Computed values

| Crystal | Case | Method | Remark | Result |
|---|---|---|---|---|
| amorphous SiO2 with a surface OH density of 4.1 nm⁻² | etch step (*O)SiF3 + CH2F2(g) → *OCH2F + SiF4(g) (CH2F2 breaking the last Si-O back bond; once the site has reacted with 2 HF), Si site with initial Si-F bond lengths of 1.56, 1.57 and 1.57 Å and Si-O of 1.60 Å, cleavage of the 1.60 Å bond, 1.45 nm² surface cell | transition-state theory on r2SCAN+rVV10 | this method missed its lab check on barriers; one patch of a glass that a learned potential made; one site of one small amorphous model; the surface is metastable, as it has a lower form | log base 10 of the number of barrier crossings per second per open site from the gas at 25 °C and 1 Torr -27.1; log base 10 of the number of barrier crossings per second per open site from the gas at 250 °C and 1 Torr -15.0; log base 10 of the number of barrier crossings per second per open site from the gas at 600 °C and 1 Torr -8.3; log10 k (k in s⁻¹, reaction from the adsorbed state, 25 °C) -22.1; log10 k (k in s⁻¹, reaction from the adsorbed state, 250 °C) -7.8; log10 k (k in s⁻¹, reaction from the adsorbed state, 600 °C) -0.1 |
| otherwise Cl-covered Si(001)-2×1 | reaction SiH3CH3(g) → SiH2CH3* + H* (dissociative adsorption) at the two atoms of one dimer (bare Si and bare Si), 2.36 nm² cell | transition-state theory on RPBE//r2SCAN+rVV10 | r2SCAN+rVV10 missed its lab check on barriers | decadic logarithm of the rate per available site in 1/s, from the gas phase over the barrier, at 1 Torr and 400 °C -0.2; decadic logarithm of the rate per available site in 1/s, from the gas phase over the barrier, at 1 Torr and 600 °C 0.3; decadic logarithm of the rate per available site in 1/s, from the gas phase over the barrier, at 1 Torr and 800 °C 0.7; decadic logarithm of the rate per available site in 1/s, from the gas phase over the barrier, at 1 Torr and 1000 °C 0.9 |
| 2×1-reconstructed clean Si(001) | reaction SnH4(g) → SnH3* + H* (dissociative adsorption) at neighbouring atoms of two dimers in one row (bare Ge and bare Ge), 2.36 nm² surface cell | transition-state theory on HSE06-D3(BJ)//r2SCAN+rVV10 | r2SCAN+rVV10 missed its lab check on barriers; a barrierless path may exist; a state with two lone dangling bonds may have a lower, spin-polarized form | decadic logarithm of the rate per available site in 1/s, from the gas phase over the barrier, at 1 Torr and 800 °C 4.2; decadic logarithm of the rate per available site in 1/s, from the gas phase over the barrier, at 1 Torr and 1000 °C 4.0; log10 of the surface reaction rate constant in s⁻¹, starting from the adsorbed state, at 400 °C 10.1; log10 of the surface reaction rate constant in s⁻¹, starting from the adsorbed state, at 600 °C 10.5; log10 of the surface reaction rate constant in s⁻¹, starting from the adsorbed state, at 800 °C 10.8; log10 of the surface reaction rate constant in s⁻¹, starting from the adsorbed state, at 1000 °C 10.9 |